Computed values

With HSE06, we obtain for a Mo1 Ru3 V2(101) slab [P4/mmm, no. 123] (t_film = 11.1 Å) (remark: doubtful: it includes the strain energy of another functional's geometry) a surface energy γ of 2.27 J/m^2.

Calculations on S3 Sr2 Y1 [P-3m1, no. 164] with HSE06 yield a density of states within about 0.4 eV of the Fermi energy of 0.226 states/eV per atom.

With TM, we obtain for a neutral Si vacancy in ZrPtSi [P63mc] (36-atom cell) a density of states within about 0.4 eV of the Fermi energy of 0.340 states/eV per atom.

Calculations on a Cd4 Hg1 S4 Te1(100) slab [Imm2, no. 44] (t_film = 4.2 Å) with HSE06 yield an E_vac − E_CBM of 3.69 eV.

With PBEsol, we obtain for a Hf2 Sb1(001) slab [I4/mmm, no. 139] (t_film = 14.2 Å) a density of states within about 0.2 eV of the Fermi energy of 1.189 states/eV per atom.

Calculations on indium-site gallium in yttrium indium oxide (YInO3) [Pnma, no. 62] (1/8 substitution) with r2SCAN+D3(BJ) yield a ΔE_sub of -0.60 eV.

Calculations on Ca2 Ga3 In1 Zn4 [P-4m2, no. 115] with r2SCAN yield a density of states within about 0.4 eV of the Fermi energy of 0.319 states/eV per atom.

Calculations on indium-site manganese (site 1 of 2) in cubic indium(III) oxide (1/16 substitution) with RS-DDH (remark: doubtful) yield a calculated widest band gap in the vicinity of the Fermi level of 2.298 eV. Experiment gives undoped In2O3 (cubic, Ia-3) a band gap of 2.8 eV.

With r2SCAN, we obtain for Ba4 F4 Ir3 Rh1 Sb4 [I-42m, no. 121] a density of states within about 0.4 eV of the Fermi energy of 0.461 states/eV per atom and an enthalpy of mixing ΔH_mix from the P4/nmm end members BaRhSbF and BaIrSbF of -0.290 meV per atom.

With vdW-DF2, we obtain for a B2 La2 N3 Ni2 Y1(100) slab [I4/mmm, no. 139] (t_film = 3.6 Å) (remark: doubtful: it includes the strain energy of another functional's geometry) a surface energy γ of 1.18 J/m^2.

Calculations on a zinc-blende beryllium polonide(110) slab (t_film = 10.3 Å) with HISS+SOC yield a calculated band gap of 1.47 eV.

With r2SCAN, we obtain for a neutral missing tin atom in Sb2 Sn1 Sr2 [P4/mbm, no. 127] (simulation box of 30 atoms) a density of states within about 0.4 eV of the Fermi energy of 0.406 states/eV per atom.

Calculations on aluminum-site iron (site 1 of 3) in Al3 In3 N1 P5 [P3m1, no. 156] (1/9 substitution) with optB88-vdW (remark: doubtful: the moment doesn't fit the electron count, so bands are partly filled on this k-mesh) yield a total spin magnetic moment of the cell of 4.75 μB and a highest spin magnetic moment among all atomic sites of 3.361 μB.

Calculations on Ag3 Al1 Ga2 S6 [P31m, no. 157] with TPSS (remark: doubtful: this method may have relaxed the cell to another structure than the given one) yield a volume of 19.0 Å^3/atom.

With HSE06, we obtain for an At1 P1 Zn2(110) slab [I-42d, no. 122] (t_film = 6.3 Å) an E_vac − E_CBM of 3.54 eV.

With PBEsol, we obtain for palladium-site platinum (next to 2 Ge and 9 Pd) in Ge1 Pd5 [C2/m, no. 12] (1/30 substitution) a ΔE_sub of 0.14 eV.

With HSEsol, we obtain for S4 Se4 Ta1 W3 [Cm, no. 8] a density of states within about 0.4 eV of the Fermi energy of 0.198 states/eV per atom.

With r2SCAN, we obtain for a neutral missing niobium atom in C14 Nb2Ni3Si (36-atom supercell, referenced to the pure elements) a ΔEf of 1.77 eV.

Calculations on a Fe1 La1 Sn3(100) slab [I4mm, no. 107] (t_film = 9.3 Å) with vdW-DF2 (remark: doubtful: it includes the strain energy of another functional's geometry) yield a surface energy γ of 0.42 J/m^2.

Calculations on Cd2 Se2 Te3 Zn3 [Cm, no. 8] with Stillinger-Weber (force field) yield a bulk modulus of 55 GPa.

Calculations on a (100) slab of americium oxychloride (AmOCl) [P4/nmm, no. 129] (t_film = 9.9 Å) with HSE06 yield an ionization potential of 5.29 eV.

With PBEsol, we obtain for Co4 Fe3 Ni1 [P-6m2, no. 187] a highest spin magnetic moment among all atomic sites of 2.309 μB, an E_MCA (positive: easy axis, negative: easy plane) of -0.187 meV per atom, a magneto-crystalline anisotropy energy (MAE) per volume (positive values favour an easy axis) of -2.822 MJ/m³ and a μ_orb of the most magnetic element of 0.051 μB.

Calculations on a neutral missing silicon atom in Ir1 Si1 Ta1 [Pnma, no. 62] (24-atom supercell, referenced to the pure elements) with r2SCAN+D3(BJ)-ATM (remark: doubtful: it includes the strain energy of another functional's geometry) yield a ΔEf of 3.73 eV.

With HSE06, we obtain for a B1 Te1 Zr2(11-20) slab [P63/mmc, no. 194] (t_film = 5.4 Å) (remark: doubtful: it includes the strain energy of another functional's geometry) a surface energy γ of 1.92 J/m^2.